DFT results

- BaSrBi4 [Pm]: r²SCAN+rVV10 V/N 35.7 A^3/atom
- CaCs4F5 [No. 87]: r²SCAN V_zz at the Cs nucleus -6.05 ×10²¹ V/m², quadrupole asymmetry parameter for cesium 0.44, Cs NQCC (absolute value) 0.501 MHz, highest Cs NQR frequency 0.105 MHz, V_zz at the Ca nucleus 0.38 ×10²¹ V/m², quadrupole asymmetry parameter for calcium 0.00